1. orthorhombic Al3B5Sb8 [No. 44]: DFT (LDA) N(E) within ~0.4 eV of EF 0.263 states/eV per atom
2. pyrochlore Lu2Zr2O7 [Fd-3m]: MACE-MPA-0 (machine-learned potential) V/N 13.0 A^3/atom
3. orthorhombic Co2Pt3PdSi3 [No. 38]: DFT-PBEsol formation enthalpy -0.50 eV per atom
4. ruthenium, +2.25% biaxial strain in the (0001) plane, other dimensions held: PET-MAD-S 1.6 (machine-learned potential) (remark: without LO-TO splitting) highest-frequency Γ mode without LO–TO splitting 218 1/cm
5. monoclinic ordered Hf0.125Ti0.875Si [No. 6], +1% uniaxial strain along [010]: DFT-PBEsol N(E) within ~0.4 eV of EF 0.387 states/eV per atom, strain energy 0.869 meV atom⁻¹, longitudinal stress in uniaxial tension (+) or compression (−) 2.091 GPa
6. cubic ZrNbF6 [No. 225]: SevenNet-l3i5 (machine-learned potential) V/N 19.1 A^3/atom
7. orthorhombic KCuZrS3 [No. 63]: PET-OMat-S (machine-learned potential) formation enthalpy -1.29 eV per atom
8. ScGa4Al3N8 [Pm]: DFT-PBEsol formation enthalpy -1.06 eV per atom
9. SrLa2Cu2O6 [I4/mmm], -1% uniaxial strain along [100]: DFT-PBEsol lattice parameter c 19.75 Å, density ρ 6.812 g cm⁻³, mean distance to the closest neighbouring atom 2.112 Å, shortest center-to-vertex distance in the O coordination polyhedron 1.894 Å, longest O bond length in the first coordination shell 2.310 Å, mean ε_trans 0.263 %; vs experimental value: unstrained SrLa2Cu2O6 (I4/mmm): a = 3.865, c = 19.941 Å
10. beta′-AgZn, +1.5% uniaxial strain along [110]: DFT-PBEsol (remark: doubtful: the k-mesh, or the interpolation on it, may be too coarse) density ρ 9.514 g cm⁻³, mean distance to the closest neighbouring atom 2.699 Å, shortest center-to-vertex distance in the Ag coordination polyhedron 2.699 Å, longest Ag bond length in the first coordination shell 2.699 Å, mean ε_trans -0.687 %
11. Hf2Ag [I4/mmm]: optB88-vdW V/N 20.5 A^3/atom
12. cubic Ge2C [No. 227]: GFN1-xTB (tight binding) bulk modulus B0 74 GPa